(001)-oriented Sr3Pt2O6 surface [C2/c, No. 15], outermost layer Sr, subsurface O, from the bulk band edges by HSE06 → electron affinity (EA) 0.5 eV
Ag2BeGeSe4 [I-4], Ge vacancy, in the growth that favours it most by r2SCAN with HSE06 band edges (remark: further charges may be stable) → formation energy with the Fermi level at midgap 2.14 eV